Compound  Space group  Method  Result
CaRuIrC2  I-4m2  DFT-r2SCAN  reflectance dip wavelength 420 nm; R at the reflectance dip 31 %
Ba2Au4InSn3  P-4m2  DFT-r2SCAN  barium 5p occupation number per atom 6.0; band center ε_5p − E_F of occupied Ba states -13.68 eV; gold 5d occupation number per atom 9.7; band center ε_5d − E_F of occupied Au states -4.79 eV; indium 5s occupation number per atom 1.4; band center ε_5s − E_F of occupied In states -5.32 eV
TiCu2Zn  Fm-3m  DFT-r2SCAN  colour parameter L* 71; CIELAB a* -2; colour coordinate b* 7; chroma C* 8
Cs2TlAgBr4  Cmcm  r2SCAN+rVV10  energy above the ground-state hull 60 meV/atom; cohesive energy E_c 2.95 eV atom⁻¹; crystallographic density D_x 5.05 g/cm^3; E_form (SOC) -1.301 eV atom⁻¹